When the (10-11) face of Ba2P in R-3m (d_slab = 3.9 Å) is calculated with PBEsol, the surface energy is 0.42 J/m². When the (110) face of PTa in I41md (d_slab = 4.7 Å) is calculated with PET-MAD-S 1.6+D3(BJ) (machine-learned potential), the surface energy is 2.56 J/m². When the (010) face of CdMgO4Zn2 in Amm2 (d_slab = 12.0 Å) is calculated with r2SCAN, the surface energy is 2.58 J/m². When the (110) face of MgNi in Pm-3m (d_slab = 8.5 Å) is calculated with r²SCAN+rVV10 (remark: doubtful: it includes the strain energy of another functional's geometry), the surface energy is 1.50 J/m².